DFT results

We ran vdW-DF-cx on MgGeSe2 in P-3m1, #164 and found that its computed band gap Eg is 1.0 eV.

We ran LDA on Co3TiB in Pm-3m, #221 (with the lattice vectors of ZrCo3B) and found that its computed band gap Eg is 0.0 eV.